{"formula": "monoclinic HfO2", "sg": "P21/c", "case": "Ti on Hf's site next to interstitial Li, charge 0, spin 1/2, about C1 symmetry, nucleus: O with 1 Ti at 2.02 Å and 2 Hf at 2.03 Å, 2.02 Å from the atom with the most spin", "xc": "HSE", "¹⁷O isotropic hyperfine coupling constant [MHz]": 2.37, "¹⁷O anisotropic hfi parameter (A∥ − a)/2 [MHz]": -2.33, "¹⁷O quadrupolar coupling constant CQ [MHz]": 0.96, "EFG asymmetry parameter η": 0.66, "net spin within the atom's Voronoi cell [electrons]": 0.014, "integrated p spin density inside the atomic PAW sphere [electrons]": 0.001}